formula & space group & functional & E$_{form}$ [eV/atom] \\
\hline
paralstonite barium calcium carbonate & - & DFT-r2SCAN & -2.44 \\
InS2 & C2/m & optB86b-vdW & -0.31 \\
aluminum tin oxide Al$_{2}$SnO$_{5}$ & Cmcm, orthorhombic & DFT-r2SCAN & -2.67 \\
strontium bismuth nickel oxide Sr$_{2}$BiNiO$_{6}$ & P2$_{1}$/c, monoclinic & DFT-r2SCAN & -1.90 \\